Computed values

Formula  Space group  Case  Theory  Workfunction [eV]
Ni4Pt5  C2/m  (001) surface  DFT (r2SCAN)  4.80
(10-10)-oriented ZrReSi surface  #189  -  DFT (r2SCAN)  3.99
(011)-oriented Zr2TiN surface  #71  -  DFT (r2SCAN)  3.62
(201)-oriented Sc2Pt5Al surface  #55  -  DFT (r2SCAN)  4.52
(0001)-oriented 1T-palladium ditelluride surface  -  -  DFT (r2SCAN)  4.83
(100)-oriented TaFeSi2 surface  #55  -  DFT (r2SCAN)  4.23
Co2GeSi  P21  (101) surface, no spin  DFT (r2SCAN)  4.94
(0001)-oriented Li2CaRh2Ga2 surface  #166  -  r²SCAN+rVV10  2.80